With LAK on r2SCAN geometries, we obtain for an O atom (bonded to 1 Ga and 2 Zn at 1.83 to 2.04 Å) in amorphous InGaZnO4 of low density (5.24 g/cm³) (defect-free, quenched sample 6) (remark: such values missed their lab check; a learned potential made the glass; the sign means little, as η is near 1) an oxygen-17 quadrupolar coupling C_Q of 4.03 MHz.